In experiments on SnPd2Mn (Fm-3m), the ordered moment is 4.2 μB (for Mn).
Task: estimate the r²SCAN result for SnPd2Mn (#225).
Answer: density of states within about 0.2 eV of the Fermi energy 0.377 states/eV per atom, mean Fermi velocity ⟨vF⟩ 8.399 10⁵ m/s, spin polarisation of the electronic states near the Fermi level -9.76 % and maximum local spin moment 4.293 Bohr magnetons

Q: What does GGA-PBEsol give for FeWV2Ta2 (#99)?
A: The density of states within about 0.2 eV of the Fermi energy is 0.707 states/eV per atom, the spin polarisation of the electronic states near the Fermi level is 11.49 %, the Hill shear modulus is 73.41 GPa, the VRH Young's modulus is 199.0 GPa, the elastic stiffness coefficient c11 is 347.7 GPa and the elastic stiffness coefficient c12 is 184.7 GPa.

Q: What does GGA-PBEsol give for CdYLa2 (#123) (remark: doubtful)?
A: The density of states within about 0.2 eV of the Fermi energy is 1.365 states/eV per atom.

Task: estimate the r²SCAN result for NbTiCSi (#25).
Answer: density of states within about 0.2 eV of the Fermi energy 0.557 states/eV per atom

Task: estimate the LDA (VWN) result for AuCu6Zn (P4/mmm) (on the lattice of NiCu6Zn).
Answer: density of states within about 0.2 eV of the Fermi energy 0.251 states/eV per atom

Q: What does HSE give for VHfSc2O (#123) (at the lattice parameters of Sc2HfNbO)?
A: The density of states within about 0.2 eV of the Fermi energy is 0.507 states/eV per atom, the spin polarisation of the electronic states near the Fermi level is -38.60 % and the maximum local spin moment is 2.748 Bohr magnetons.

Task: estimate the LDA result for Sc3Al (I4/mmm) (on the lattice of Sc3Ga).
Answer: density of states within about 0.2 eV of the Fermi energy 1.178 states/eV per atom and mean Fermi velocity ⟨vF⟩ 2.111 10⁵ m/s

Q: What does vdW-DF-cx give for TiV2C2 (R-3m)?
A: The density of states within about 0.2 eV of the Fermi energy is 0.356 states/eV per atom.